Relaxed structures from a DFT study of interstitial H at the threading screw (c-type) dislocation in AlN (P63mc)

They can include metastable forms and reference structures, such as a clean host or a free molecule. Learned potentials proposed many of the starting structures, and made any amorphous part.

The defect in the dipole's cell (Al336HN336, charge -1), relaxed in r2SCAN:
673
Lattice="17.0646 -18.8737 2.4891 20.2065 18.8737 -2.4891 0 0 9.9566" pbc="T T T"
N 26.643 11.687 -1.418
N 17.375 11.671 -1.318
N 15.833 14.329 -1.284
N 20.458 11.691 -1.198
N 23.551 11.696 -1.233
N 18.906 14.404 -1.084
Al 14.229 9.887 -1.018
N 22.004 14.403 -1.04
Al 26.669 9.882 -0.878
Al 15.802 7.22 -0.823
Al 25.115 7.19 -0.758
Al 17.351 9.881 -0.759
Al 15.79 12.541 -0.807
N 20.445 17.107 -0.78
Al 20.453 9.885 -0.651
Al 23.56 9.888 -0.692
Al 25.117 12.579 -0.673
Al 17.351 4.502 -0.56
Al 18.902 7.187 -0.649
Al 22.01 7.186 -0.628
Al 18.896 12.583 -0.612
Al 22.005 12.584 -0.568
Al 20.459 4.493 -0.476
Al 23.577 4.486 -0.54
Al 17.328 15.272 -0.489
Al 20.446 15.276 -0.376
N 34.379 1.813 -0.24
N 4.912 4.506 -0.105
Al 1.796 0.884 0.098
Al 4.894 0.883 0.096
Al 35.955 0.881 0.148
N 31.24 1.883 0.07
N 7.978 4.613 0.098
Al 14.122 -0.921 0.197
Al 26.571 -0.939 0.239
N 9.333 2.074 0.174
N 32.85 4.54 0.214
Al 7.938 0.928 0.253
Al 32.784 0.913 0.297
N 9.598 7.205 0.402
Al 15.772 -3.577 0.491
Al 25.084 -3.596 0.505
Al 6.451 3.596 0.484
N 11.157 9.893 0.544
N 11.068 -4.496 0.601
N 11.158 4.501 0.589
N 29.779 -4.522 0.672
Al 29.655 -1.44 0.652
Al 11.063 1.501 0.673
N 29.714 4.52 0.666
Al 12.668 -3.525 0.824
Al 7.978 6.349 0.808
N 12.709 7.203 0.761
Al 26.603 -6.344 0.885
Al 28.076 -3.761 0.919
Al 31.324 3.563 0.909
Al 9.446 3.771 0.884
N 28.185 7.201 0.869
N 14.258 9.9 0.884
N 12.873 1.96 1.038
N 26.631 9.883 1.022
N 7.978 -4.482 1.058
N 31.461 -1.943 1.079
N 26.604 4.505 1.086
N 14.282 4.552 1.096
N 15.817 7.209 1.078
N 25.077 7.196 1.137
N 17.361 9.898 1.139
N 15.805 12.603 1.087
Al 11.132 -6.281 1.179
N 9.561 -1.735 1.225
N 28.173 1.777 1.165
Al 11.118 6.304 1.168
N 20.45 9.894 1.249
N 23.539 9.899 1.208
N 25.09 12.598 1.229
Al 9.572 -8.986 1.316
Al 29.737 -6.295 1.277
N 17.347 4.472 1.34
Al 29.778 6.288 1.276
N 18.901 7.181 1.251
N 21.993 7.184 1.274
Al 12.673 8.999 1.32
N 18.905 12.605 1.287
N 21.996 12.603 1.332
N 4.9 -4.474 1.351
N 20.443 4.471 1.426
N 23.54 4.476 1.363
N 17.351 15.312 1.402
Al 9.565 -3.617 1.514
N 6.427 -1.773 1.532
N 25.072 1.772 1.535
Al 28.195 3.623 1.524
Al 28.22 8.984 1.461
Al 14.219 11.695 1.483
N 20.448 15.303 1.522
Al 8.016 -6.299 1.552
Al 31.31 -3.643 1.638
N 15.771 1.747 1.576
Al 12.705 3.681 1.558
Al 14.236 6.344 1.575
Al 26.657 6.3 1.621
Al 15.786 9.007 1.625
N 3.347 -1.769 1.677
N 34.381 -1.749 1.668
N 18.883 1.766 1.661
N 21.989 1.767 1.661
Al 25.103 8.984 1.712
Al 26.651 11.653 1.665
Al 17.336 6.295 1.811
Al 23.555 6.29 1.848
Al 18.893 8.987 1.801
Al 22.001 8.987 1.832
Al 17.336 11.69 1.758
Al 23.553 11.684 1.844
Al 15.757 14.398 1.759
Al 6.466 -3.609 1.92
Al 15.775 3.606 1.912
Al 25.113 3.603 1.933
Al 20.447 6.289 1.906
Al 20.444 11.685 1.877
N 17.304 -0.931 1.985
N 20.423 -0.926 1.969
N 23.52 -0.937 1.991
N 1.793 0.925 1.999
N 4.898 0.93 2.001
N 35.945 0.932 2.044
Al 18.88 14.383 1.993
Al 21.998 14.379 2.036
Al 3.354 -3.6 2.083
N 14.097 -0.975 2.117
N 26.547 -0.953 2.099
Al 29.373 0.848 2.125
N 7.943 0.942 2.119
Al 18.888 3.598 2.068
Al 22.001 3.596 2.074
Al 7.879 -0.885 2.228
Al 10.669 -0.715 2.205
Al 14.141 0.946 2.185
Al 26.558 0.879 2.202
N 32.756 0.96 2.217
N 18.866 -14.376 2.337
N 18.874 -3.611 2.253
N 21.986 -3.617 2.265
Al 32.711 -0.956 2.287
Al 4.888 -0.911 2.342
Al 17.322 0.909 2.33
Al 23.542 0.905 2.33
Al 20.434 17.071 2.288
N 15.747 -14.37 2.431
N 20.43 -6.297 2.434
N 15.755 -3.616 2.387
N 25.097 -3.63 2.41
Al 1.791 -0.909 2.386
N 29.501 -0.875 2.352
Al 35.938 -0.908 2.39
Al 20.439 0.908 2.356
N 10.972 1.002 2.435
N 6.47 3.621 2.39
N 17.316 -11.685 2.516
N 20.425 -11.68 2.486
N 18.875 -8.989 2.519
N 17.321 -6.296 2.489
N 23.545 -6.308 2.528
N 23.521 -11.649 2.605
N 15.77 -8.994 2.632
N 21.98 -8.981 2.551
N 14.208 -11.662 2.694
N 25.1 -8.998 2.732
N 14.211 -6.334 2.69
N 12.639 -3.677 2.729
Al 15.745 -1.766 2.725
Al 18.874 -1.781 2.657
Al 21.98 -1.784 2.667
Al 3.346 1.781 2.681
N 9.551 3.696 2.744
N 8.023 6.325 2.708
N 26.649 -6.327 2.783
N 28.186 -3.689 2.768
Al 25.061 -1.787 2.778
Al 6.43 1.786 2.779
Al 34.379 1.764 2.803
N 31.31 3.723 2.803
Al 17.313 -15.295 2.883
Al 20.417 -15.296 2.86
N 12.645 -8.983 2.886
Al 20.433 -4.478 2.905
Al 18.874 -12.597 3.036
N 11.079 -11.665 2.993
Al 17.332 -4.477 2.963
Al 23.535 -4.486 2.987
Al 28.137 -1.82 3.04
Al 9.49 1.852 3.049
Al 4.903 4.485 2.971
Al 14.207 -15.293 3.051
Al 15.772 -12.594 3.138
Al 21.968 -12.587 3.082
Al 17.334 -9.897 3.145
Al 20.427 -9.887 3.107
Al 18.884 -7.183 3.068
Al 21.978 -7.178 3.093
N 11.085 -6.296 3.08
N 11.158 6.277 3.068
Al 23.515 -9.87 3.222
N 9.533 -8.982 3.215
Al 15.793 -7.2 3.193
N 29.784 -6.264 3.179
Al 14.245 -4.534 3.175
Al 7.974 4.523 3.229
N 29.734 6.309 3.175
N 12.711 8.97 3.22
Al 14.233 -9.882 3.326
Al 25.074 -7.196 3.273
Al 26.617 -4.51 3.269
Al 12.728 -1.955 3.315
Al 32.899 4.552 3.264
Al 12.675 -12.57 3.382
N 9.423 -3.721 3.383
Al 31.369 1.994 3.391
N 28.044 3.758 3.403
N 28.191 8.997 3.361
N 14.269 11.669 3.38
Al 26.635 -9.874 3.474
Al 12.681 -7.197 3.477
N 7.955 -6.325 3.452
N 12.672 3.525 3.456
N 14.25 6.271 3.47
N 26.599 6.345 3.523
Al 9.565 7.194 3.473
N 15.81 8.974 3.523
Al 11.122 -9.89 3.622
Al 28.19 -7.177 3.582
N 31.31 -3.469 3.561
N 25.078 9.002 3.612
Al 11.125 9.89 3.623
N 26.635 11.675 3.566
N 15.855 14.36 3.643
Al 11.102 -4.51 3.667
N 29.615 1.513 3.738
Al 11.074 4.497 3.686
Al 29.738 4.496 3.729
N 17.349 6.267 3.71
N 18.908 8.971 3.701
N 21.997 8.983 3.734
N 17.375 11.67 3.653
N 23.548 11.701 3.745
Al 9.567 -7.205 3.836
Al 29.709 -4.458 3.766
N 6.426 -3.574 3.829
N 10.963 -1.372 3.8
N 15.788 3.562 3.803
N 25.065 3.577 3.844
N 20.445 6.271 3.806
N 23.532 6.279 3.751
N 20.459 11.688 3.779
Al 12.664 7.191 3.85
Al 28.214 7.202 3.938
N 18.919 14.391 3.895
N 22.012 14.404 3.938
N 3.337 -3.572 3.982
N 18.887 3.571 3.966
N 21.981 3.57 3.973
Al 14.227 9.883 3.963
N 7.9 -0.867 4.075
N 14.131 0.867 4.1
N 26.558 0.864 4.057
Al 14.201 4.488 4.15
Al 26.661 9.878 4.104
Al 15.799 12.559 4.147
Al 7.966 -4.593 4.174
Al 9.286 -2.053 4.208
N 4.877 -0.877 4.242
N 32.767 -0.853 4.222
N 17.313 0.876 4.223
N 23.521 0.871 4.23
Al 27.943 2.066 4.203
Al 26.6 4.596 4.213
Al 15.778 7.189 4.155
Al 25.088 7.221 4.223
Al 17.343 9.876 4.214
N 20.478 17.105 4.19
N 1.788 -0.878 4.285
N 35.947 -0.87 4.281
N 20.429 0.878 4.254
Al 12.471 1.769 4.26
Al 18.889 7.184 4.327
Al 20.448 9.884 4.326
Al 23.551 9.897 4.287
Al 25.116 12.582 4.305
Al 4.898 -4.502 4.429
Al 17.319 4.492 4.415
Al 23.542 4.497 4.442
Al 21.996 7.191 4.352
Al 18.899 12.574 4.366
Al 22.005 12.585 4.41
Al 20.438 4.493 4.502
Al 17.353 15.259 4.483
N 15.81 -1.823 4.62
N 18.897 -1.811 4.556
N 22.008 -1.814 4.568
Al 31.17 -1.758 4.562
N 3.374 1.808 4.582
Al 15.715 1.802 4.596
Al 20.458 15.274 4.598
Al 6.428 -1.808 4.669
N 25.138 -1.821 4.681
Al 34.355 -1.796 4.682
N 6.512 1.808 4.68
Al 18.871 1.805 4.731
Al 21.989 1.802 4.742
Al 25.085 1.796 4.657
N 34.438 1.828 4.702
N 17.312 -15.261 4.783
N 20.424 -15.263 4.761
N 20.446 -4.499 4.806
Al 3.34 -1.807 4.76
N 14.196 -15.256 4.948
N 18.877 -12.579 4.936
N 17.336 -4.505 4.862
N 23.567 -4.508 4.89
N 28.294 -1.928 4.891
N 9.693 1.855 4.906
N 4.935 4.497 4.873
N 15.763 -12.572 5.038
N 21.985 -12.572 4.983
N 17.331 -9.894 5.045
N 20.436 -9.884 5.008
N 18.887 -7.194 4.968
N 21.997 -7.19 4.994
Al 20.453 -0.885 5.047
N 23.543 -9.878 5.121
N 15.792 -7.222 5.092
N 14.27 -4.61 5.071
N 12.916 -2.071 5.147
Al 17.355 -0.882 5.058
Al 23.568 -0.885 5.077
Al 1.812 0.885 5.077
Al 4.929 0.88 5.085
Al 35.982 0.885 5.121
N 8.055 4.513 5.12
Al 17.301 -17.093 5.19
N 14.214 -9.867 5.225
N 25.11 -7.21 5.17
N 26.687 -4.539 5.161
Al 26.767 -0.952 5.176
Al 14.312 -0.926 5.224
Al 8.123 0.922 5.183
N 31.531 2.069 5.233
N 32.903 4.618 5.163
N 12.659 -12.52 5.274
Al 18.897 -3.577 5.332
Al 22.002 -3.58 5.342
Al 32.928 0.931 5.31
Al 18.87 -14.396 5.414
N 26.669 -9.891 5.372
N 12.651 -7.198 5.379
N 9.609 7.19 5.371
Al 15.767 -14.396 5.509
N 11.092 -9.879 5.522
N 28.24 -7.207 5.48
Al 20.44 -6.276 5.513
Al 15.798 -3.594 5.453
Al 25.111 -3.586 5.495
H 30.028 -0.254 5.485
Al 6.474 3.579 5.478
N 11.156 9.874 5.522
Al 17.332 -11.696 5.594
Al 20.425 -11.688 5.564
Al 18.885 -8.985 5.596
Al 21.978 -8.976 5.631
Al 17.345 -6.284 5.564
Al 23.542 -6.28 5.61
N 11.09 -4.496 5.566
Al 11.186 -1.497 5.65
N 11.178 4.498 5.58
N 29.723 4.517 5.633
Al 23.512 -11.671 5.693
Al 15.799 -8.998 5.713
N 9.539 -7.193 5.737
N 29.832 -4.507 5.663
Al 29.807 1.387 5.69
N 12.706 7.185 5.747
Al 14.238 -11.666 5.769
Al 25.082 -8.989 5.811
Al 14.271 -6.345 5.783
Al 28.206 -3.543 5.847
Al 9.578 3.527 5.805
Al 8.017 6.293 5.779
N 28.182 7.215 5.839
Al 26.642 -6.299 5.855
Al 12.803 -3.768 5.858
Al 31.418 3.755 5.942
N 14.262 9.874 5.862
Al 12.679 -8.991 5.963
N 9.376 -1.956 6.02
N 28.008 1.938 6.023
N 14.27 4.483 6.032
N 26.642 9.905 6.004
N 15.85 12.528 6.049
Al 11.121 -11.678 6.078
Al 11.131 -6.298 6.144
N 7.966 -4.547 6.078
N 26.607 4.55 6.115
N 15.812 7.183 6.051
N 25.076 7.213 6.123
N 17.372 9.867 6.114
N 12.687 1.738 6.197
Al 11.114 6.282 6.158
Al 29.773 6.303 6.237
N 18.905 7.173 6.229
N 20.455 9.889 6.228
N 23.543 9.906 6.187
N 25.103 12.61 6.205
Al 9.573 -8.99 6.292
Al 29.741 -6.282 6.26
N 4.901 -4.468 6.329
N 17.348 4.473 6.318
N 23.542 4.472 6.342
N 21.996 7.183 6.253
Al 12.674 8.984 6.298
N 18.918 12.59 6.268
N 22.006 12.603 6.31
N 31.473 -1.819 6.45
N 20.448 4.469 6.404
Al 28.226 8.997 6.439
Al 14.236 11.666 6.449
N 17.379 15.287 6.393
Al 9.544 -3.677 6.538
N 15.82 1.774 6.5
Al 12.682 3.619 6.489
Al 14.231 6.298 6.53
N 20.469 15.3 6.498
Al 8.011 -6.339 6.554
Al 31.344 -3.663 6.638
N 34.494 -1.783 6.581
N 6.478 -1.745 6.565
N 25.109 1.742 6.556
N 18.9 1.768 6.633
N 22.004 1.764 6.644
Al 28.194 3.658 6.568
Al 26.658 6.335 6.621
Al 15.788 8.985 6.598
Al 26.675 11.687 6.643
N 3.369 -1.766 6.661
Al 25.109 9.002 6.695
Al 17.362 11.648 6.738
Al 17.339 6.292 6.79
Al 23.56 6.29 6.827
Al 18.903 8.974 6.78
Al 22.007 8.986 6.811
Al 23.565 11.69 6.822
Al 15.842 14.27 6.77
Al 6.474 -3.604 6.899
N 20.454 -0.927 6.948
Al 15.782 3.609 6.889
Al 25.119 3.594 6.91
Al 20.452 6.286 6.885
Al 20.458 11.679 6.857
N 17.351 -0.93 6.963
N 23.574 -0.938 6.973
N 1.818 0.926 6.978
N 4.941 0.932 6.98
N 35.98 0.929 7.027
Al 18.895 3.599 7.043
Al 18.91 14.37 6.972
Al 22.016 14.378 7.015
N 17.323 -17.061 7.09
Al 3.362 -3.598 7.064
N 26.781 -0.999 7.091
N 14.306 -0.939 7.089
N 8.149 0.977 7.104
Al 22.008 3.594 7.055
N 18.89 -3.612 7.233
N 22.003 -3.618 7.242
Al 8.11 -0.945 7.171
Al 30.273 -0.591 7.175
Al 11.575 0.723 7.178
Al 14.367 0.887 7.198
Al 26.736 0.921 7.159
N 32.907 0.924 7.179
N 18.879 -14.376 7.315
Al 4.93 -0.908 7.324
Al 33.029 -0.913 7.293
Al 17.36 0.911 7.304
Al 20.457 0.908 7.334
Al 23.572 0.904 7.317
Al 20.473 17.065 7.276
N 15.765 -14.363 7.41
N 20.439 -6.299 7.413
N 15.779 -3.619 7.359
N 25.122 -3.631 7.391
N 11.279 -0.994 7.408
Al 1.817 -0.909 7.365
Al 36.001 -0.913 7.372
N 6.491 3.617 7.374
N 17.325 -11.682 7.495
N 20.436 -11.685 7.465
N 18.882 -8.99 7.497
N 21.99 -8.99 7.531
N 17.331 -6.299 7.465
N 23.553 -6.307 7.509
N 23.545 -11.68 7.589
N 15.779 -8.986 7.612
Al 18.903 -1.781 7.639
Al 22.011 -1.784 7.642
N 29.815 1.119 7.637
N 14.226 -11.637 7.669
N 25.104 -9.008 7.708
N 14.227 -6.32 7.684
N 26.661 -6.347 7.745
N 12.698 -3.692 7.717
N 28.24 -3.701 7.749
Al 15.819 -1.784 7.746
Al 25.142 -1.776 7.715
Al 3.372 1.782 7.656
Al 6.501 1.768 7.714
N 9.607 3.679 7.71
N 8.035 6.334 7.671
Al 20.432 -15.297 7.838
Al 34.43 1.779 7.816
N 31.34 3.726 7.809
Al 17.325 -15.294 7.861
N 12.649 -8.974 7.864
Al 17.346 -4.482 7.938
Al 20.445 -4.479 7.884
Al 14.223 -15.277 8.016
Al 18.881 -12.597 8.014
N 11.089 -11.653 7.98
Al 18.89 -7.185 8.046
N 11.09 -6.271 8.046
Al 23.549 -4.481 7.968
Al 12.758 -1.847 8.021
Al 4.914 4.477 7.952
Al 15.781 -12.586 8.114
Al 21.979 -12.597 8.063
Al 17.339 -9.894 8.125
Al 20.433 -9.891 8.086
Al 21.985 -7.182 8.071
N 11.162 6.297 8.059
N 29.738 6.303 8.138
Al 23.526 -9.89 8.198
N 9.538 -8.963 8.193
Al 15.804 -7.195 8.18
Al 25.08 -7.205 8.244
N 29.782 -6.319 8.16
Al 14.275 -4.518 8.202
Al 26.635 -4.536 8.205
Al 31.356 1.891 8.165
Al 8.002 4.536 8.158
N 12.712 8.98 8.198
Al 14.241 -9.866 8.307
Al 28.185 -1.953 8.282
Al 9.518 1.957 8.297
Al 32.918 4.537 8.282
N 28.194 8.99 8.339
Al 12.705 -12.526 8.367
Al 26.634 -9.893 8.45
N 7.996 -6.267 8.449
N 9.576 -3.52 8.437
N 12.823 3.723 8.359
N 14.291 6.327 8.431
N 14.266 11.669 8.351
Al 12.684 -7.186 8.45
N 31.441 -3.775 8.491
N 28.21 3.559 8.461
N 26.643 6.288 8.514
Al 9.566 7.196 8.456
N 15.821 8.992 8.499
Al 11.125 -9.876 8.602
Al 28.186 -7.202 8.565
Al 11.145 4.511 8.646
N 25.093 8.987 8.592
Al 11.122 9.884 8.602
Al 11.174 -4.492 8.664
Al 29.761 -4.53 8.738
Al 29.802 4.513 8.73
N 17.363 6.276 8.692
N 23.548 6.27 8.726
N 18.914 8.973 8.682
N 22.003 8.981 8.712
Al 9.584 -7.185 8.827
N 6.458 -3.56 8.79
N 29.918 -1.339 8.757
N 11.283 1.375 8.777
N 15.82 3.576 8.799
N 25.1 3.559 8.801
N 20.456 6.27 8.785
Al 12.68 7.205 8.817
N 18.909 3.571 8.942
Al 28.228 7.193 8.927
N 3.359 -3.571 8.963
N 14.345 0.869 9.046
N 22.004 3.569 8.953
Al 8.047 -4.485 9.132
N 8.118 -0.864 9.087
N 32.988 -0.874 9.138
N 26.742 0.85 9.064
Al 28.456 1.744 9.147
Al 14.282 4.593 9.148
Al 31.572 -2.051 9.212
Al 9.78 -1.766 9.246
N 4.935 -0.875 9.217
N 17.37 0.877 9.204
N 20.459 0.878 9.233
N 23.573 0.872 9.21
Al 12.961 2.055 9.182
Al 26.686 4.489 9.161
N 1.819 -0.88 9.264
N 36.001 -0.882 9.273
Al 4.93 -4.491 9.404
N 18.868 -1.809 9.539
N 21.979 -1.816 9.54
Al 6.535 -1.801 9.585
N 15.732 -1.807 9.647
N 25.061 -1.838 9.606
N 3.349 1.811 9.555
N 6.438 1.824 9.61
Al 15.82 1.809 9.636
Al 25.188 1.792 9.586
N 20.436 -15.262 9.738
Al 3.381 -1.806 9.732
Al 34.444 -1.813 9.727
Al 18.909 1.807 9.717
Al 22.026 1.802 9.716
N 17.322 -15.26 9.761
N 17.31 -4.496 9.841
N 20.43 -4.499 9.784
N 14.21 -15.254 9.92
N 18.878 -12.576 9.914
N 18.875 -7.19 9.948
N 23.542 -4.514 9.867
N 12.55 -1.853 9.879
N 15.765 -12.568 10.015
N 21.988 -12.578 9.963
N 17.323 -9.885 10.025
N 20.432 -9.885 9.987
N 21.986 -7.193 9.971
Al 17.317 -0.88 10.047
Al 20.433 -0.885 10.025
Al 23.53 -0.888 10.043
N 23.536 -9.886 10.096
N 15.767 -7.192 10.077
N 25.086 -7.235 10.143
N 26.607 -4.625 10.1
N 14.191 -4.511 10.093
N 27.956 -2.095 10.106
Al 17.325 -17.09 10.171
N 14.211 -9.864 10.205
N 12.668 -12.531 10.265
N 12.637 -7.188 10.349
Al 18.88 -3.576 10.31
Al 21.985 -3.58 10.321
Al 18.877 -14.395 10.392
N 26.665 -9.893 10.352
Al 15.775 -14.39 10.485
Al 20.426 -11.689 10.542
N 11.092 -9.875 10.5
N 28.222 -7.215 10.467
Al 17.333 -6.275 10.547
Al 20.431 -6.276 10.49
Al 17.331 -11.691 10.573
Al 18.881 -8.982 10.575
Al 21.974 -8.978 10.607
Al 23.53 -6.286 10.583
Al 23.516 -11.675 10.662
Al 15.789 -8.981 10.692
N 9.541 -7.186 10.724
Al 14.242 -11.664 10.754
Al 25.071 -9.002 10.788
Al 14.23 -6.29 10.755
Al 12.677 -8.98 10.942
Al 11.124 -11.676 11.051
N 17.302 -17.063 12.071
